[r²SCAN] orthorhombic ZnTiHfN (Cmcm): formation energy from the elements = -1.18 eV per atom
[r²SCAN] orthorhombic Cu2SiS3 (Cmc21): formation energy from the elements = -0.55 eV per atom
[r2SCAN+rVV10] orthorhombic PdK2As2 (Cmcm): formation energy from the elements = -0.61 eV per atom
[r2SCAN+U] monoclinic VBa2O4 (P21/c): formation energy from the elements = -2.96 eV per atom
[r²SCAN] monoclinic NbGa4O8 (C2/m): formation energy from the elements = -2.23 eV per atom
[r²SCAN] PrPdBi (F-43m): formation energy from the elements = -1.06 eV per atom
[r²SCAN] tetragonal Co4Fe3Si (I4/mmm): formation energy from the elements = -0.30 eV per atom
[r2SCAN+U+rVV10] Sr4V4O11 (C2): formation energy from the elements = -2.92 eV per atom
[r2SCAN+U] V2Si2O7 (P-1): formation energy from the elements = -2.81 eV per atom
[r²SCAN] Ca3C3Br2 (Cmcm): formation energy from the elements = -1.06 eV per atom
[r²SCAN] rhombohedral Rh4CoSi2 (R-3m): formation energy from the elements = -0.59 eV per atom
[r2SCAN+rVV10] trigonal Ca2SrP2 (P-3m1): formation energy from the elements = -1.35 eV per atom